Simulation summary

Calculations on AuTe2Cl [Cmcm] with r²SCAN (remark: doubtful) yield a D(E) averaged from about 0.2 eV below to about 0.2 eV above EF of 0.078 states/eV per atom. Calculations on Cu2ZnZrS4 [I-4] with HSE yield a calculated lowest direct band-gap energy E_dir of 2.498 eV. With GGA-PBEsol, we obtain for La4HfZr2O12 [R-3] (-1% axial strain in the [11-20] direction) a V/N of 13 Å^3/atom. With GGA-PBEsol, we obtain for MnB2 (manganese diboride) [P6/mmm] (remark: not the ground state) a wavenumber of the lowest-lying optical phonon at the Brillouin zone centre (negative if imaginary) of 391.1 1/cm. With GGA-PBEsol, we obtain for PbHF [F-43m] a ρ of 7.755 g/cc, a mean NN distance of 2.509 Å, an a-axis length of 5.795 Å and a mean Pb-site bond distance (CN = 8) of 2.509 Å. Calculations on ScAlSb2 [P4/mmm] with LDA yield an enthalpy of formation of -0.4 eV/atom. With r²SCAN, we obtain for Au3Cu3Sn5Bi [P3m1] (biaxially strained by +2.4% in the (0001) plane, cell otherwise fixed) a mean NN distance of 2.724 Å, a shortest Bi–X distance (X in the first shell) of 2.848 Å and a first-shell Bi bond distance (max.) of 2.849 Å. With MACE-MPA-0 (machine-learned potential), we obtain for SnCSi2O8 [C2] a wavenumber of the lowest-lying optical phonon at the Brillouin zone centre (negative if imaginary) of 103.2 1/cm. With PBE+D3(BJ), we obtain for WSSe [P-3m1] (-1.2% axial strain in the [1-100] direction) a mean transverse strain ε_trans of 0.203 %. With GGA-PBEsol, we obtain for CaPbTi2O6 [I-42m] (remark: doubtful) a hole effective mass (harmonic mean over directions) of 1.085 m_0. With PET-OMat-S (machine-learned potential), we obtain for a freestanding sheet of CrTe2 (chromium ditelluride) (εxx = +1.6%, other strain components zero, x ∥ shortest lattice vector) an E_strain of 1.205 meV per atom and a 2D uniaxial stress σ (positive in tension) of 0.632 N/m. With PBEsol+D3(BJ), we obtain for PbCdSe2 [R3m] (remark: doubtful: it includes the strain energy of another functional's geometry) an enthalpy of formation of -0.3 eV/atom.